DFT results

Calculations on AuInSe2 [C2] with r²SCAN+rVV10 yield a nearest neighbours (Au–Se) of 2.42 Å and a nearest neighbours (In–Se) of 2.59 Å.

Calculations on F6 K1 Np1 [P-31c] with r²SCAN+U yield a nearest neighbours (Np–F) of 2.07 Å and a nearest neighbours (K–F) of 2.64 Å.

Calculations on Ru1 Y1 Zr2 [Immm] with r2SCAN yield a nearest neighbours (Zr–Ru) of 2.71 Å and a nearest neighbours (Y–Ru) of 3.06 Å.

With r2SCAN, we obtain for Zr2NiGe [P21/m] a nearest neighbours (Ni–Ge) of 2.45 Å and a nearest neighbours (Zr–Ni) of 2.65 Å.

Calculations on Rb3Li2PuF9 [P-3m1] with r2SCAN yield a nearest neighbours (Li–F) of 1.91 Å, a nearest neighbours (Pu–F) of 2.15 Å and a nearest neighbours (Rb–F) of 2.76 Å.

With r2SCAN, we obtain for Rh1 V6 W1 [Cmmm] a nearest neighbours (V–W) of 2.58 Å, a nearest neighbours (V–V) of 2.59 Å and a nearest neighbours (V–Rh) of 2.61 Å.

With r²SCAN+U, we obtain for Sr₄CmTi₅O₁₅ [C2/m] a nearest neighbours (Ti–O) of 1.94 Å, a nearest neighbours (Cm–O) of 2.68 Å and a nearest neighbours (Sr–O) of 2.73 Å.

Calculations on F8 Hg1 Na2 Rb1 [P-1] with r2SCAN yield a nearest neighbours (F–F) of 1.95 Å, a nearest neighbours (Hg–F) of 2.08 Å, a nearest neighbours (Na–F) of 2.26 Å and a nearest neighbours (Rb–F) of 2.77 Å.